DFT results

With r2SCAN+rVV10 on rev-vdW-DF2 geometries, we obtain for an ordered monolayer of the phosphonic acid C2H7O3P (R-PO(OH)2 → RPO3H* + ½ H2, R = ethyl) on clean cobalt (0001) surface (areal density 3.81 nm⁻², 1-molecule supercell) (remark: not checked against measurements; uncertain by about 0.2 μB) a change in the ferromagnetic slab's spin moment on coating of 0.4 μB per molecule.